Calculated properties

Formula & Case & Functional & Remark & log10 of net reaction events per site per second at 150 °C, disregarding competing reactions & log10 of net reaction events per site per second at 250 °C, disregarding competing reactions & log10 of net reaction events per site per second at 350 °C, disregarding competing reactions \\
\hline
clean Ru(0001) surface & reaction [C5H6O2]H* + HfCp(NMe2)3 → [C5H6O2]Hf(C5H5)(NMe2)2* + HNMe2 (HfCp(NMe2)3 = (cyclopentadienyl)tris(dimethylamido)hafnium) at a full inhibitor layer of acetylacetone (enol) (bound by Hacac → C5H7O2* + ½ H2; 2.5 per nm²), 1.57 nm² supercell, gas pressure 10 Pa & transition-state theory on r2SCAN+rVV10 & not checked against measurements; with estimated vibrations & -2.0 & -3.0 & -3.6 \\
amorphous SiO2 with 4.1 OH per nm² & reaction O-H* + Hf(NEtMe)4 → O-Hf(NEtMe)3* + HNEtMe (Hf(NEtMe)4 = tetrakis(ethylmethylamido)hafnium) at a full inhibitor layer of butylphosphonic acid (bound by BuPO3H2 + OH* → PC4H10O3* + H2O; 3.4 per nm²), less one molecule per cell,, 1.45 nm² cell, gas at 10 Pa & transition-state theory on rev-vdW-DF2//r2SCAN+rVV10 & not checked against measurements; an unconfirmed saddle; one patch of a glass that a learned potential made; the separated products may be too high; the slab has a lower form; with estimated vibrations & -3.6 & -4.5 & -5.0 \\
a-Si$_3$N$_4$ surface bearing 4.3 NH$_2$ groups and 4.3 NH groups per nm² & reaction N-H* + Ru(EtCp)(NC4H4) → N-Ru(EtCp)* + pyrrole (Ru(EtCp)(NC4H4) = (ethylcyclopentadienyl)(pyrrolyl)ruthenium) at a full inhibitor layer of acetylacetone (enol) (bound by Hacac + NH2* → C5H7O2* + NH3; 3.4 per nm²), 1.16 nm² supercell, gas pressure 10 Pa & transition-state theory on ωB97M-V//r2SCAN+rVV10 & not checked against measurements; from a constrained structure, not a true saddle; its edge-sharing tetrahedra may be unusually reactive; one patch of a glass that a learned potential made; the final products' energy is unknown; the slab has a lower form; with estimated vibrations & -64.6 & -52.6 & -44.4 \\
OH-terminated amorphous Al$_2$O$_3$ (7.2 OH nm⁻²) & reaction AlMe3 → AlMe2* + Me* (AlMe3 = trimethylaluminium) at a full inhibitor layer of bis(dimethylamino)dimethylsilane (bound by SiMe2(NMe2)2 + H* → SiC4H12N* + C2H7N; 1.8 per nm²), less one molecule per cell,, 1.11 nm² supercell, gas pressure 10 Pa & transition-state theory on HSE06-D3(BJ)//r2SCAN+rVV10 & not checked against measurements; one patch of a glass that a learned potential made; the product can fall back, so it assumes a further step that takes 1 s; the slab has a lower form; with estimated vibrations & 0.4 & 0.3 & -0.4 \\
clean W(110) surface & reaction [C2H5S]* + Mo(CO)6 → [C2H5S]Mo(CO)5* + CO at a full inhibitor layer of ethanethiol (bound by EtSH → C2H5S* + ½ H2; 6.1 per nm²), less one molecule per cell,, 1.48 nm² supercell, gas pressure 10 Pa & transition-state theory on r2SCAN+rVV10 & not checked against measurements; an unconfirmed saddle; other bonds change too; with estimated vibrations & -3.4 & -3.2 & -3.1 \\
OH-terminated amorphous HfO$_2$ (6.7 OH nm⁻²) & reaction [C5H7O2]* + Hf(NEtMe)4 → NEtMe* + [C5H7O2]Hf(NEtMe)3* (Hf(NEtMe)4 = tetrakis(ethylmethylamido)hafnium) at a full inhibitor layer of acetylacetone (enol) (bound by Hacac + OH* → C5H7O2* + H2O; 3.3 per nm²), less one molecule per cell,, 1.19 nm² supercell, gas pressure 10 Pa & transition-state theory on HSE06-D3(BJ)//r2SCAN+rVV10 & not checked against measurements; crowded by its periodic images; from a constrained structure, not a true saddle; one patch of a glass that a learned potential made; other bonds change too; the product can fall back, so it assumes a further step that takes 1 s; with estimated vibrations & -26.8 & -23.3 & -21.1 \\